Relaxed structures from a DFT study of the Ga vacancy at the P core of the Lomer edge dislocation in GaP (F-43m)

They can include metastable forms and reference structures, such as a clean host or a free molecule. Learned potentials proposed many of the starting structures, and made any amorphous part.

The defect in the dipole's cell (Ga279P280, charge -3), relaxed in r2SCAN:
559
Lattice="19.1433 -19.3605 -1.9294 19.1434 19.3605 1.9258 0 0 15.4207" pbc="T T T"
Ga 19.165 -17.284 -0.004
P 17.356 -15.866 0.005
P 21.176 -15.915 0.009
Ga 23.454 -11.806 0.02
Ga 15.938 -11.671 0.022
Ga 12.165 -11.503 0.004
P 25.477 -10.458 0.003
P 21.565 -10.396 0.026
P 10.215 -10.256 0
P 14.092 -10.261 0.005
P 17.839 -10.337 0.028
Ga 8.301 -6.416 0.001
Ga 12.128 -6.418 0.003
Ga 15.879 -6.327 0.012
Ga 19.592 -6.256 0.023
Ga 23.451 -6.219 0.004
Ga 27.377 -6.128 -0.001
Ga 31.324 -6.123 -0.003
P 10.212 -5.162 0
P 6.463 -5.027 0
P 13.962 -5.026 -0.001
P 17.661 -4.847 0
P 21.464 -4.838 -0.002
P 25.356 -4.769 -0.007
P 33.347 -4.768 -0.003
P 29.353 -4.655 -0.003
Ga 8.992 -1.187 -0.001
Ga 11.415 -1.189 -0.001
Ga 5.315 -0.791 -0.001
Ga 15.086 -0.794 -0.001
Ga 1.462 -0.712 -0.001
Ga 18.944 -0.723 0
Ga 22.831 -0.678 -0.002
Ga 35.871 -0.661 -0.004
Ga 26.791 -0.578 -0.003
Ga 31.93 -0.57 -0.006
Ga 19.637 -11.849 0.098
P 18.782 -18.639 1.928
Ga 17.676 -14.453 1.909
Ga 21.28 -14.481 1.926
P 23.368 -13.19 1.944
P 15.864 -12.989 1.945
Ga 10.22 -8.965 1.929
Ga 14.093 -8.971 1.941
Ga 25.47 -9.024 1.936
Ga 29.346 -9.03 1.926
P 8.28 -7.708 1.928
P 12.153 -7.709 1.928
P 15.973 -7.638 1.929
P 19.688 -7.618 1.932
P 23.527 -7.611 1.919
P 27.418 -7.561 1.925
Ga 10.208 -3.881 1.927
Ga 6.576 -3.715 1.927
Ga 13.839 -3.72 1.928
Ga 17.465 -3.498 1.93
Ga 21.286 -3.47 1.928
Ga 25.226 -3.378 1.925
Ga 33.482 -3.365 1.925
Ga 29.362 -3.221 1.925
P 8.451 -2.429 1.927
P 11.964 -2.427 1.927
P 4.915 -2.132 1.928
P 15.496 -2.128 1.926
P 19.283 -2.07 1.926
P 23.142 -2.038 1.925
P 35.556 -2.028 1.925
P 27.156 -1.929 1.924
P 31.553 -1.92 1.926
Ga 7.832 1.839 1.929
Ga 12.541 1.836 1.927
Ga 3.862 2.022 1.928
Ga 16.524 2.01 1.926
Ga 20.388 2.054 1.926
Ga 24.179 2.113 1.926
Ga 34.542 2.127 1.919
Ga 27.709 2.575 1.925
Ga 31.014 2.583 1.926
P 10.198 2.989 1.928
P 5.974 3.337 1.933
P 14.419 3.331 1.927
P 18.372 3.439 1.926
P 22.194 3.488 1.926
P 25.761 3.767 1.925
P 32.952 3.777 1.93
P 29.355 4.123 1.926
Ga 8.246 7.42 1.932
Ga 12.136 7.419 1.928
Ga 16.061 7.555 1.926
Ga 19.903 7.587 1.926
Ga 23.654 7.689 1.926
Ga 27.422 7.854 1.926
P 10.201 8.883 1.928
P 14.064 8.905 1.927
P 17.965 8.97 1.926
P 21.739 9.022 1.925
P 25.485 9.097 1.926
Ga 19.964 13.141 1.926
Ga 23.688 13.05 1.926
Ga 16.108 13.155 1.927
P 18.089 14.533 1.927
P 21.901 14.516 1.927
Ga 17.83 -9.078 2.044
Ga 21.606 -9.052 2.015
P 19.511 -13.034 2.093
Ga 19.162 -17.265 3.853
P 21.164 -15.899 3.853
P 17.369 -15.83 3.853
Ga 23.388 -11.724 3.852
Ga 16.053 -11.603 3.854
Ga 12.182 -11.498 3.854
P 18.068 -10.494 3.854
P 21.445 -10.458 3.852
P 25.484 -10.457 3.853
P 10.222 -10.26 3.854
P 14.12 -10.28 3.854
Ga 8.3 -6.415 3.855
Ga 12.127 -6.417 3.854
Ga 15.875 -6.33 3.854
Ga 19.595 -6.26 3.853
Ga 23.452 -6.227 3.852
Ga 27.379 -6.127 3.853
Ga 31.326 -6.122 3.852
P 10.211 -5.162 3.854
P 6.462 -5.026 3.855
P 13.961 -5.025 3.854
P 17.66 -4.849 3.853
P 21.466 -4.838 3.853
P 25.356 -4.77 3.852
P 33.349 -4.766 3.853
P 29.355 -4.653 3.853
Ga 8.991 -1.185 3.855
Ga 11.414 -1.188 3.855
Ga 5.31 -0.785 3.856
Ga 15.085 -0.794 3.854
Ga 1.459 -0.702 3.855
Ga 18.944 -0.724 3.853
Ga 22.832 -0.679 3.853
Ga 35.876 -0.653 3.851
Ga 26.792 -0.577 3.853
Ga 31.94 -0.561 3.853
P 7.415 0.514 3.856
P 12.983 0.52 3.854
P 3.51 0.668 3.857
P 16.891 0.666 3.853
P 20.768 0.709 3.853
P 24.658 0.78 3.853
P 34.049 0.799 3.855
P 28.237 1.295 3.852
P 30.478 1.3 3.853
Ga 10.185 4.461 3.855
Ga 6.102 4.741 3.86
Ga 14.254 4.716 3.854
Ga 18.159 4.806 3.853
Ga 21.978 4.849 3.853
Ga 25.666 5.091 3.853
Ga 33.081 5.114 3.857
Ga 29.366 5.373 3.854
P 8.232 5.974 3.858
P 12.161 5.973 3.855
P 16.149 6.158 3.854
P 20.016 6.218 3.853
P 23.725 6.363 3.853
P 27.423 6.57 3.853
P 31.296 6.572 3.854
Ga 14.073 10.339 3.854
Ga 17.96 10.363 3.854
Ga 21.736 10.364 3.853
Ga 25.496 10.392 3.854
P 16.029 11.749 3.854
P 23.614 11.733 3.853
P 12.143 11.799 3.854
P 19.869 11.769 3.854
Ga 18.271 15.915 3.854
Ga 22.089 15.88 3.854
P 20.271 17.295 3.855
P 19.511 -13.033 5.612
Ga 17.83 -9.078 5.663
Ga 21.606 -9.053 5.69
P 18.782 -18.639 5.779
Ga 17.676 -14.453 5.798
Ga 21.28 -14.481 5.78
P 23.367 -13.19 5.761
P 15.864 -12.989 5.763
Ga 10.22 -8.965 5.779
Ga 14.093 -8.971 5.766
Ga 25.47 -9.024 5.769
Ga 29.346 -9.03 5.778
P 8.279 -7.708 5.782
P 12.153 -7.71 5.78
P 15.973 -7.638 5.779
P 19.688 -7.618 5.774
P 23.526 -7.611 5.785
P 27.418 -7.561 5.78
Ga 10.208 -3.881 5.782
Ga 6.576 -3.715 5.782
Ga 13.838 -3.72 5.78
Ga 17.465 -3.498 5.777
Ga 21.286 -3.47 5.778
Ga 25.227 -3.378 5.78
Ga 33.485 -3.362 5.78
Ga 29.364 -3.22 5.78
P 8.451 -2.429 5.782
P 11.964 -2.426 5.782
P 4.915 -2.132 5.782
P 15.496 -2.128 5.781
P 19.283 -2.07 5.781
P 23.142 -2.038 5.781
P 35.558 -2.025 5.78
P 27.157 -1.929 5.781
P 31.556 -1.918 5.78
Ga 7.826 1.843 5.782
Ga 12.539 1.837 5.781
Ga 3.847 2.039 5.782
Ga 16.523 2.011 5.781
Ga 20.388 2.054 5.78
Ga 24.179 2.113 5.781
Ga 34.564 2.152 5.779
Ga 27.71 2.575 5.78
Ga 31.017 2.585 5.78
P 10.197 2.99 5.782
P 5.969 3.339 5.782
P 14.419 3.331 5.781
P 18.371 3.439 5.781
P 22.194 3.488 5.781
P 25.761 3.767 5.78
P 32.953 3.78 5.78
P 29.356 4.123 5.78
Ga 8.248 7.431 5.782
Ga 12.141 7.421 5.782
Ga 16.064 7.556 5.781
Ga 19.904 7.587 5.781
Ga 23.655 7.689 5.78
Ga 27.425 7.855 5.78
P 10.21 8.885 5.782
P 14.069 8.905 5.782
P 17.967 8.97 5.782
P 21.741 9.022 5.781
P 25.487 9.096 5.78
Ga 19.965 13.142 5.781
Ga 23.688 13.051 5.781
Ga 16.109 13.157 5.782
P 18.089 14.535 5.782
P 21.9 14.518 5.781
Ga 19.637 -11.849 7.608
Ga 19.165 -17.284 7.711
P 17.356 -15.866 7.702
P 21.176 -15.915 7.697
Ga 23.454 -11.806 7.686
Ga 15.937 -11.671 7.685
Ga 12.165 -11.503 7.704
P 25.477 -10.458 7.702
P 21.564 -10.396 7.679
P 10.215 -10.257 7.708
P 14.092 -10.261 7.703
P 17.838 -10.336 7.68
Ga 8.301 -6.415 7.709
Ga 12.128 -6.418 7.705
Ga 15.878 -6.326 7.696
Ga 19.592 -6.255 7.683
Ga 23.451 -6.219 7.7
Ga 27.378 -6.127 7.706
Ga 31.325 -6.122 7.707
P 10.212 -5.162 7.709
P 6.462 -5.027 7.709
P 13.962 -5.026 7.709
P 17.661 -4.847 7.707
P 21.464 -4.837 7.707
P 25.356 -4.768 7.711
P 33.348 -4.767 7.707
P 29.354 -4.653 7.708
Ga 8.991 -1.185 7.709
Ga 11.414 -1.188 7.709
Ga 5.31 -0.785 7.709
Ga 15.085 -0.794 7.708
Ga 1.459 -0.702 7.71
Ga 18.944 -0.723 7.707
Ga 22.832 -0.678 7.708
Ga 35.876 -0.653 7.707
Ga 26.792 -0.577 7.708
Ga 31.94 -0.561 7.707
P 7.416 0.514 7.708
P 12.983 0.52 7.709
P 3.51 0.668 7.708
P 16.891 0.666 7.708
P 20.768 0.709 7.708
P 24.657 0.78 7.709
P 34.049 0.799 7.703
P 28.237 1.295 7.708
P 30.478 1.3 7.707
Ga 10.184 4.461 7.708
Ga 6.101 4.741 7.704
Ga 14.254 4.716 7.709
Ga 18.159 4.806 7.708
Ga 21.978 4.849 7.708
Ga 25.666 5.091 7.707
Ga 33.081 5.114 7.702
Ga 29.366 5.373 7.706
P 8.231 5.973 7.706
P 12.161 5.973 7.708
P 16.149 6.158 7.709
P 20.016 6.218 7.708
P 23.724 6.363 7.708
P 27.423 6.57 7.707
P 31.296 6.572 7.705
Ga 14.073 10.339 7.709
Ga 17.96 10.363 7.709
Ga 21.736 10.364 7.708
Ga 25.496 10.392 7.707
P 16.029 11.749 7.709
P 23.614 11.733 7.708
P 12.143 11.8 7.709
P 19.869 11.769 7.709
Ga 18.272 15.918 7.709
Ga 22.088 15.882 7.708
P 20.271 17.298 7.708
P 18.784 -18.649 9.635
Ga 21.37 -14.555 9.627
Ga 17.593 -14.509 9.627
P 23.389 -13.2 9.629
P 19.535 -13.129 9.624
P 15.845 -12.989 9.63
Ga 10.218 -8.965 9.635
Ga 14.082 -8.974 9.63
Ga 17.829 -9.025 9.61
Ga 21.585 -9.031 9.608
Ga 25.469 -9.034 9.629
Ga 29.342 -9.033 9.633
P 8.278 -7.707 9.637
P 12.15 -7.706 9.636
P 15.957 -7.629 9.633
P 19.688 -7.599 9.63
P 23.519 -7.621 9.631
P 27.411 -7.565 9.634
Ga 10.209 -3.881 9.636
Ga 6.576 -3.716 9.636
Ga 13.839 -3.72 9.635
Ga 17.466 -3.497 9.632
Ga 21.283 -3.469 9.632
Ga 25.226 -3.377 9.636
Ga 33.482 -3.365 9.635
Ga 29.361 -3.221 9.635
P 8.451 -2.429 9.636
P 11.964 -2.427 9.637
P 4.915 -2.132 9.636
P 15.497 -2.128 9.636
P 19.282 -2.069 9.636
P 23.141 -2.038 9.636
P 35.556 -2.028 9.633
P 27.156 -1.929 9.637
P 31.553 -1.92 9.634
Ga 7.832 1.839 9.635
Ga 12.541 1.836 9.636
Ga 3.862 2.022 9.637
Ga 16.524 2.011 9.636
Ga 20.388 2.054 9.636
Ga 24.179 2.113 9.636
Ga 34.542 2.127 9.64
Ga 27.709 2.576 9.634
Ga 31.014 2.584 9.634
P 10.198 2.989 9.635
P 5.974 3.337 9.631
P 14.419 3.331 9.636
P 18.371 3.439 9.636
P 22.193 3.489 9.636
P 25.761 3.768 9.635
P 32.952 3.778 9.629
P 29.355 4.123 9.634
Ga 8.246 7.42 9.632
Ga 12.136 7.419 9.636
Ga 16.061 7.555 9.636
Ga 19.903 7.587 9.636
Ga 23.654 7.689 9.635
Ga 27.422 7.854 9.634
P 10.201 8.883 9.636
P 14.064 8.905 9.636
P 17.965 8.97 9.636
P 21.739 9.022 9.636
P 25.485 9.097 9.635
Ga 19.964 13.142 9.636
Ga 23.688 13.051 9.635
Ga 16.109 13.157 9.637
P 18.089 14.535 9.636
P 21.9 14.518 9.635
Ga 19.162 -17.298 11.564
P 17.362 -15.865 11.563
P 21.174 -15.92 11.563
Ga 19.65 -11.793 11.563
Ga 23.47 -11.815 11.563
Ga 15.923 -11.676 11.564
Ga 12.161 -11.506 11.564
P 25.48 -10.459 11.563
P 21.582 -10.39 11.563
P 10.215 -10.256 11.565
P 14.087 -10.26 11.564
P 17.826 -10.335 11.564
Ga 8.3 -6.416 11.564
Ga 12.127 -6.418 11.564
Ga 15.878 -6.324 11.564
Ga 19.592 -6.247 11.563
Ga 23.442 -6.229 11.563
Ga 27.374 -6.131 11.562
Ga 31.322 -6.125 11.562
P 10.212 -5.161 11.564
P 6.462 -5.027 11.564
P 13.961 -5.026 11.564
P 17.66 -4.845 11.563
P 21.464 -4.836 11.563
P 25.35 -4.776 11.562
P 33.346 -4.769 11.562
P 29.35 -4.657 11.562
Ga 8.992 -1.187 11.564
Ga 11.414 -1.188 11.565
Ga 5.314 -0.792 11.566
Ga 15.086 -0.794 11.564
Ga 1.462 -0.712 11.566
Ga 18.943 -0.722 11.564
Ga 22.83 -0.677 11.563
Ga 35.872 -0.661 11.563
Ga 26.792 -0.575 11.563
Ga 31.93 -0.57 11.565
P 7.417 0.513 11.563
P 12.984 0.519 11.564
P 3.513 0.661 11.565
P 16.891 0.666 11.563
P 20.767 0.71 11.563
P 24.657 0.78 11.563
P 34.039 0.786 11.563
P 28.236 1.297 11.563
P 30.476 1.298 11.562
Ga 10.19 4.456 11.563
Ga 6.125 4.719 11.561
Ga 14.255 4.715 11.564
Ga 18.159 4.806 11.564
Ga 21.977 4.849 11.564
Ga 25.665 5.091 11.563
Ga 33.059 5.098 11.558
Ga 29.362 5.371 11.562
P 8.235 5.971 11.562
P 12.161 5.972 11.564
P 16.149 6.158 11.564
P 20.015 6.218 11.564
P 23.724 6.363 11.563
P 27.422 6.571 11.563
P 31.292 6.575 11.561
Ga 14.07 10.338 11.564
Ga 17.959 10.363 11.564
Ga 21.736 10.364 11.563
Ga 25.496 10.392 11.563
P 16.027 11.748 11.564
P 23.613 11.733 11.563
P 12.139 11.798 11.564
P 19.868 11.768 11.563
Ga 18.271 15.915 11.564
Ga 22.089 15.88 11.563
P 20.271 17.295 11.562
P 18.784 -18.649 13.492
Ga 21.37 -14.554 13.5
Ga 17.593 -14.509 13.5
P 23.389 -13.2 13.497
P 19.535 -13.129 13.503
P 15.845 -12.989 13.499
Ga 10.218 -8.965 13.494
Ga 14.082 -8.974 13.498
Ga 17.829 -9.025 13.518
Ga 21.585 -9.031 13.518
Ga 25.47 -9.033 13.497
Ga 29.342 -9.033 13.491
P 8.278 -7.706 13.493
P 12.15 -7.706 13.493
P 15.957 -7.629 13.495
P 19.688 -7.599 13.496
P 23.519 -7.621 13.494
P 27.411 -7.565 13.491
Ga 10.209 -3.881 13.493
Ga 6.578 -3.718 13.492
Ga 13.839 -3.72 13.493
Ga 17.466 -3.497 13.495
Ga 21.283 -3.469 13.494
Ga 25.225 -3.377 13.489
Ga 33.48 -3.367 13.49
Ga 29.358 -3.224 13.49
P 8.451 -2.429 13.492
P 11.964 -2.427 13.492
P 4.917 -2.136 13.493
P 15.497 -2.128 13.491
P 19.282 -2.069 13.491
P 23.141 -2.038 13.49
P 35.555 -2.032 13.49
P 27.155 -1.929 13.488
P 31.547 -1.926 13.49
Ga 7.836 1.834 13.492
Ga 12.543 1.835 13.492
Ga 3.867 2.013 13.493
Ga 16.524 2.011 13.491
Ga 20.388 2.054 13.491
Ga 24.178 2.113 13.491
Ga 34.533 2.125 13.489
Ga 27.708 2.576 13.49
Ga 31.01 2.58 13.49
P 10.199 2.988 13.492
P 5.976 3.332 13.492
P 14.419 3.331 13.492
P 18.371 3.439 13.492
P 22.193 3.489 13.491
P 25.76 3.768 13.49
P 32.948 3.778 13.49
P 29.355 4.123 13.491
Ga 8.25 7.416 13.492
Ga 12.136 7.418 13.492
Ga 16.061 7.555 13.492
Ga 19.902 7.587 13.491
Ga 23.654 7.689 13.491
Ga 27.421 7.854 13.491
P 10.2 8.883 13.492
P 14.063 8.904 13.492
P 17.964 8.97 13.492
P 21.739 9.022 13.491
P 25.485 9.097 13.491
Ga 19.964 13.14 13.491
Ga 23.688 13.05 13.49
Ga 16.107 13.155 13.492
P 18.088 14.533 13.491
P 21.9 14.516 13.49
P 7.417 0.513 15.421
P 12.984 0.519 15.42
P 3.513 0.661 15.421
P 16.892 0.666 15.419
P 20.767 0.709 15.418
P 24.657 0.78 15.418
P 34.039 0.786 15.415
P 28.235 1.295 15.418
P 30.475 1.298 15.419
Ga 10.19 4.456 15.421
Ga 6.125 4.719 15.423
Ga 14.255 4.715 15.42
Ga 18.159 4.806 15.419
Ga 21.977 4.849 15.419
Ga 25.665 5.091 15.418
Ga 33.059 5.098 15.422
Ga 29.362 5.371 15.419
P 8.235 5.971 15.422
P 12.161 5.972 15.42
P 16.149 6.158 15.419
P 20.015 6.218 15.419
P 23.724 6.363 15.418
P 27.422 6.57 15.419
P 31.292 6.575 15.42
Ga 14.07 10.338 15.42
Ga 17.958 10.362 15.419
Ga 21.736 10.364 15.419
Ga 25.496 10.392 15.419
P 16.027 11.748 15.419
P 23.613 11.733 15.418
P 12.138 11.798 15.42
P 19.868 11.768 15.419
Ga 18.271 15.912 15.419
Ga 22.09 15.876 15.419
P 20.271 17.29 15.419
